Within DFT (PBEsol), the point defect v(B)^{0} (site 3 of 3) in orthorhombic Al3B8Mg [#47] (48-atom host supercell) is found to have an electronic density of states near the Fermi level (within about 0.4 eV) of 0.162 states/eV per atom.
monoclinic C5Hf5NZr [#8] was studied in DFT (PBE), where its electronic density of states near the Fermi level (within about 0.4 eV) equals 0.152 states/eV per atom and its mixing energy relative to ZrHf5N6 and ZrHf5C6 in the C2/m structure equals -37.95 meV per atom.
Within DFT (PBE), monoclinic N3Nb2Ta3Zr [#8] is found to have an electronic density of states near the Fermi level (within about 0.4 eV) of 0.343 states/eV per atom.
Within DFT (PBE), hexagonal TaTe4W [#187] is found to have an electronic density of states near the Fermi level (within about 0.4 eV) of 0.441 states/eV per atom.
Within DFT (PBEsol), the point defect O(N) in tetragonal CN2Zr3 [#139] (10% O doping) is found to have an electronic density of states near the Fermi level (within about 0.4 eV) of 0.256 states/eV per atom.
Within PW91, monoclinic C2GeSi3 [#6] is found to have an electronic density of states near the Fermi level (within about 0.4 eV) of 0.102 states/eV per atom.
monoclinic CNbTa [#8] was studied in DFT (PBE), where its electronic density of states near the Fermi level (within about 0.4 eV) equals 0.435 states/eV per atom.
The point defect v(Nb)^{0} (next to 2 C and 4 N) in monoclinic CN4Nb3Ta2 [#8] (30-atom host supercell) was studied in DFT (PBEsol), where its electronic density of states near the Fermi level (within about 0.4 eV) equals 0.300 states/eV per atom.
Within DFT (PBE), the point defect P(Se) in a sheet of hafnium diselenide (12.5% P doping) is found to have an electronic density of states near the Fermi level (within about 0.4 eV) of 0.261 states/eV per atom.
Within DFT-LDA, the point defect v(Al)^{0} in rhombohedral AgAl [#166] (32-atom host supercell) is found to have an electronic density of states near the Fermi level (within about 0.4 eV) of 0.354 states/eV per atom.
OsRu3B8 [Amm2] was studied in DFT (PBE), where its electronic density of states near the Fermi level (within about 0.4 eV) equals 0.229 states/eV per atom.
Within DFT-LDA, hexagonal BrN2ScV2 [#187] is found to have an electronic density of states near the Fermi level (within about 0.4 eV) of 0.777 states/eV per atom.
trigonal PtSe3TeZr [#156] was studied in r2SCAN+D3(BJ), where its electronic density of states near the Fermi level (within about 0.4 eV) equals 0.190 states/eV per atom.
O substituting for N (next to 3 Hf and 3 Ti) in HfTiVN3 [P3m1] (8.33% O) was studied in DFT-LDA, where its electronic density of states near the Fermi level (within about 0.4 eV) equals 0.510 states/eV per atom.
Within DFT-LDA, trigonal Pt5S2Se8 [#164] is found to have an electronic density of states near the Fermi level (within about 0.4 eV) of 0.268 states/eV per atom.
Within DFT (PBE), monoclinic C3Hf2Zr [#12] is found to have an electronic density of states near the Fermi level (within about 0.4 eV) of 0.151 states/eV per atom.
Within LAK, the point defect N(i)^{0} in cubic Laves phase Ir2Sr (24-atom host supercell) is found to have an electronic density of states near the Fermi level (within about 0.4 eV) of 0.698 states/eV per atom.
trigonal CuO2Zn [#156] was studied in AM05, where its electronic density of states near the Fermi level (within about 0.4 eV) equals 0.760 states/eV per atom.
Within DFT (PBEsol), a neutral Cu-on-Al antisite (next to 4 Al, 2 Cu and 6 Ta) in TaCuAl [Amm2] (36-atom cell) (remark: doubtful) is found to have an electronic density of states near the Fermi level (within about 0.4 eV) of 0.634 states/eV per atom.
Within DFT (r2SCAN), tetragonal Co3MoRh3Ti [#99] is found to have an electronic density of states near the Fermi level (within about 0.4 eV) of 0.783 states/eV per atom.
Within DFT (PBEsol), the point defect v(In)^{0} (site 2 of 2) in monoclinic BiIn2Ni6Sb [#3] (30-atom host supercell) is found to have an electronic density of states near the Fermi level (within about 0.4 eV) of 0.698 states/eV per atom.
The point defect v(Hf)^{0} in tetragonal GeHf2 [#140] (24-atom host supercell) was studied in revPBE, where its electronic density of states near the Fermi level (within about 0.4 eV) equals 0.641 states/eV per atom.
tetragonal GeMoSi3W [#99] ((001) biaxial strain, ε_∥ = +2%) was studied in DFT (PBEsol), where its electronic density of states near the Fermi level (within about 0.4 eV) equals 0.150 states/eV per atom.
Within DFT (PBEsol), the point defect v(B)^{0} (5-fold site) in orthorhombic B4Fe2Mo [#71] (35-atom host supercell) is found to have an electronic density of states near the Fermi level (within about 0.4 eV) of 0.574 states/eV per atom, a degree of spin polarisation around E_F of -51.48 %, a M_tot per cell of 9.281 μ_B and a largest on-site spin moment of 1.199 μ_B.